FeSiP6 [C2/m]
functional: r2SCAN
absorption cross section per unit volume of a small sphere in water from 400 to 700 nm: 4.5 μm²/μm³
absorption cross section per unit volume of a small sphere in water from 700 to 1350 nm: 0.93 μm²/μm³

calcium manganese selenide CaMnSe2 [R-3m]
functional: r2SCAN
n(Mn 3d) per atom summed over filled states: 5.3
occupied Mn 3d band center relative to the valence band maximum: -2.83 eV
n(Se 4p) per atom summed over filled states: 5.3
occupied Se 4p band center relative to the valence band maximum: -2.36 eV

AgHgSbSe2 [P21/m]
functional: HSE06
calculated direct gap E_g^dir: 0.74 eV
calculated E_gap with SO coupling: 0.34 eV
calculated direct band gap with SOC: 0.72 eV

lanthanum silver indium selenide La2AgInSe5 [Pnma]
functional: r2SCAN+rVV10
hole effective mass along b: 1.3 mₑ
m*_h,∥c: 1.8 mₑ
effective hole mass parallel to a: 2.1 mₑ

C10H20O2 [P21]
functional: r2SCAN+rVV10
hole effective mass along b: 19 mₑ
m_h* (4° from a): 21 mₑ

LiInSe2 [R-3m]
functional: r2SCAN
electron effective mass in the ab plane: 0.36 mₑ
m_e* along c: 0.50 mₑ

strontium indium tantalum oxide Sr2InTaO6 [Fm-3m]
functional: r2SCAN
energy separation between the two highest valence bands: 0.00 eV

C3H8N2O6Zn [P212121]
functional: r2SCAN+rVV10
electron DOS effective mass: 12 mₑ
effective density of states in the conduction band at 300 K: 1e+21 per cm³
splitting between the lowest and second-lowest conduction bands: 0.00 eV
effective mass of holes: 4.8 mₑ
hole DOS effective mass: 7.8 mₑ
valence band effective density of states N_v at 300 K: 5.5e+20 per cm³